| Crystal | Space group | Functional | Result |
|---|---|---|---|
| RbTl2SbF6 | P1 | r2SCAN+rVV10 | cell volume per atom 19.5 Å³/atom |
| KZrSe2 | R-3m | r2SCAN+rVV10 | D_calc 4.77 g/cm^3; cohesive energy (E_coh) 4.66 eV/atom; DOS at EF 0.447 per eV per atom |
| BaPtC2 | P4/nmm | HSE06 | computed direct gap Eg^dir 1.39 eV |
| NaCuS | P4/nmm | r2SCAN+rVV10 | mean sound velocity (Debye average) 3.05 km/s; maximum sound velocity over all directions 5.33 km/s; speed of the slowest acoustic mode in its slowest direction 2.39 km/s; polycrystalline specific acoustic impedance ρv_L 20.0 MRayl; amorphous limit of the lattice thermal conductivity at room temperature from the Cahill model 0.82 W/m-K |
| RbTaO2(SeO4) | P21/m | r2SCAN | cell volume per atom 16.8 Å³/atom |
| alpha-NaFeO2-type SrHfN2 | - | r2SCAN+rVV10 | cell volume per atom 14.2 Å³/atom |
| MnHfF6 | Fm-3m | r2SCAN | cell volume per atom 17.3 Å³/atom |
| CONCl | P21 | r2SCAN+D4 | magnetization M 0.00 μB/atom |